1. hafnium (Hf) (P6₃/mmc), Cl bound to a monovacancy: PBEsol on rescaled r²SCAN geometries (remark: not checked against measurements) log10 of the vacancy concentration per host atom required to trap 50% of the Cl at 100 °C -15.7, log10 of the vacancy concentration per host atom required to trap 50% of the Cl at 400 °C -9.2, log10 of the vacancy concentration per host atom required to trap 50% of the Cl at 800 °C -6.2
2. MoN (Pnma), Cl trapped at a vacancy of Mo: PBEsol on rescaled r²SCAN geometries (remark: not checked against measurements; the small cell strains the interstitial, raising its energy) log10 of the vacancy concentration per host atom required to trap 50% of the Cl at 100 °C -28.2, log10 of the vacancy concentration per host atom required to trap 50% of the Cl at 400 °C -15.9, log10 of the vacancy concentration per host atom required to trap 50% of the Cl at 800 °C -10.1
3. WSi2 (I4/mmm), Cl trapped at a vacancy of Si: DFT (r2SCAN) (remark: not checked against measurements) log10 of the vacancy concentration per host atom required to trap 50% of the Cl at 100 °C -90.4, log10 of the vacancy concentration per host atom required to trap 50% of the Cl at 400 °C -50.3, log10 of the vacancy concentration per host atom required to trap 50% of the Cl at 800 °C -31.7
4. TiC (Fm-3m), Cl trapped at a vacancy of Ti: r²SCAN+rVV10 on rescaled r²SCAN geometries (remark: not checked against measurements; the lowest interstitial has a host atom off its site, which may take a high barrier to reach; the lone vacancy reconstructs, with host C displaced off the lattice sites) log10 of the vacancy concentration per host atom required to trap 50% of the Cl at 100 °C -58.2, log10 of the vacancy concentration per host atom required to trap 50% of the Cl at 400 °C -31.8, log10 of the vacancy concentration per host atom required to trap 50% of the Cl at 800 °C -19.5
5. niobium (Nb) (Im-3m), Cl bound to a monovacancy: DFT (r2SCAN) (remark: not checked against measurements) log10 of the vacancy concentration per host atom required to trap 50% of the Cl at 100 °C -36.2, log10 of the vacancy concentration per host atom required to trap 50% of the Cl at 400 °C -20.5, log10 of the vacancy concentration per host atom required to trap 50% of the Cl at 800 °C -13.3